r²SCAN+rVV10//rev-vdW-DF2 run on loss of one H atom from adsorbed AlHF₂ to the surface, forming AlF₂* and H*, on Al-terminated Al₃Ta(110) (remark: this method puts whole depositions too far uphill) finished: reaction energy (each species adsorbed separately) = 0.80 eV